First-principles data

[GGA-PBEsol] TaNbAl₆ (C2/m, no. 12), germanium substitutional on aluminum (next to 8 Al, 2 Nb and 2 Ta), doped with 5.56% germanium: density of states within about 0.4 eV of the Fermi level = 0.228 states/eV per atom
[AM05] CoRuSi₄ (P4/mmm, no. 123): density of states within about 0.4 eV of the Fermi level = 0.406 states/eV per atom